First-principles data

We ran PBEsol on NaAg₂AlCl₆ [R3] and found that its directionally averaged hole effective mass (harmonic mean) is 2.823 m_0.

We ran GLLB-SC on WAlO₄ [C2/m] ((001)-plane biaxial strain: -1.2%) (remark: doubtful) and found that its directionally averaged hole effective mass (harmonic mean) is 6.226 m_0.

We ran PBEsol on SrCaPb [Pnma] ([010], [001] shear strain component = +1.2%) (remark: doubtful: the gap is so narrow that the bands may be inverted) and found that its directionally averaged hole effective mass (harmonic mean) is 0.202 m_0.

We ran TASK on ordered PbHg₁.₅Zn₀.₅S₃ [P3m1] and found that its directionally averaged hole effective mass (harmonic mean) is 0.428 m_0.

We ran PBEsol on BaFeSeO₆ [P312] (remark: doubtful: the gap is so narrow that the bands may be inverted) and found that its directionally averaged hole effective mass (harmonic mean) is 1.806 m_0.

When Ba₂MnP₂O₈ [C2/m] ((001)-plane biaxial strain: +1.6%) is calculated with HISS (remark: doubtful), the directionally averaged hole effective mass (harmonic mean) is 1.706 m_0.

When ZnPb₄S₄Se [P1] is calculated with PBEsol, the directionally averaged hole effective mass (harmonic mean) is 0.259 m_0.

We ran WC on Sc₂S₂Se [Immm] ([001], [100] shear strain component = +1.5%) and found that its directionally averaged hole effective mass (harmonic mean) is 0.323 m_0.

We ran PBEsol on Sc₂O₃ (scandium oxide) [Pbca] ((100)-plane biaxial strain: +3.6%) and found that its directionally averaged hole effective mass (harmonic mean) is 1.325 m_0 and its average in-plane stress (σxx + σyy)/2 (tensile > 0) is 9.675 GPa.

When Al₂PbZrO₆ [R3] is calculated with BLYP, the directionally averaged hole effective mass (harmonic mean) is 1.467 m_0.

When Hf₂Sn₃S₄Se₆ [P3m1] is calculated with TASK, the directionally averaged hole effective mass (harmonic mean) is 0.339 m_0.

When Ba₂Si₃O₈ (dibarium trisilicate) [P2₁] ((001)-plane biaxial strain: +1.5%) is calculated with TASK (remark: doubtful), the directionally averaged hole effective mass (harmonic mean) is 6.489 m_0.

When PbRuO₃ [P2₁/m] is calculated with r2SCAN+D3(BJ), the directionally averaged hole effective mass (harmonic mean) is 0.631 m_0.

When Sc₃Ga₂Al₃P₈ [Cmm2] (+1.6% biaxial strain in (001), no Poisson relaxation) is calculated with PBEsol, the directionally averaged hole effective mass (harmonic mean) is 1.517 m_0, the E(ε) − E(0) is 5.269 meV/atom and the average in-plane stress (σxx + σyy)/2 (tensile > 0) is 2.401 GPa.

We ran PBEsol on Hf₂ZrGeO₈ [C2/m] and found that its directionally averaged hole effective mass (harmonic mean) is 2.019 m_0.

We ran PBEsol on CsMg4SbAs2 [P4/mmm] and found that its directionally averaged hole effective mass (harmonic mean) is 0.530 m_0, its Voigt–Reuss–Hill shear modulus is 16.18 GPa, its Hill Young's modulus EH is 40.18 GPa, its C11 is 70.35 GPa and its C12 is 11.92 GPa.

We ran LDA on C₂₂H₂₄S₂ [P1̄] (remark: doubtful) and found that its directionally averaged hole effective mass (harmonic mean) is 4.359 m_0.

When Sr₂TiPbO₆ [R3] (using the Sr₂ZrPbO₆ cell parameters) is calculated with HLE17 (remark: doubtful), the directionally averaged hole effective mass (harmonic mean) is 2.813 m_0.

We ran PBEsol on cubic BaTiO3 [Pm-3m] (remark: doubtful) and found that its directionally averaged hole effective mass (harmonic mean) is 1.128 m_0.

We ran r2SCAN on chalcopyrite-type zinc silicon phosphide ((110)-plane biaxial strain: -1.6%) and found that its directionally averaged hole effective mass (harmonic mean) is 0.289 m_0, its E(ε) − E(0) is 6.314 meV/atom and its average in-plane stress (σxx + σyy)/2 (tensile > 0) is -3.394 GPa. When unstrained ZnSiP2 (I-42d) is measured, the hole mass is 0.4 m_e.

When Ag₂CdSiS₃Te [Cm] ((001)-plane biaxial strain: +1.6%) is calculated with r2SCAN, the directionally averaged hole effective mass (harmonic mean) is 0.783 m_0, the E(ε) − E(0) is 1.924 meV/atom and the average in-plane stress (σxx + σyy)/2 (tensile > 0) is 0.826 GPa.

We ran LDA on CO₂ (carbon dioxide) [C2/c] (under an applied pressure of 6 GPa) and found that its directionally averaged hole effective mass (harmonic mean) is 2.218 m_0.

We ran r2SCAN+D3(BJ) on C4H5NO3 [P212121] (at 1 GPa) (remark: doubtful) and found that its directionally averaged hole effective mass (harmonic mean) is 5.563 m_0.

We ran rVV10 on C2P4O4Se3 [C2/c] (remark: doubtful) and found that its directionally averaged hole effective mass (harmonic mean) is 0.955 m_0.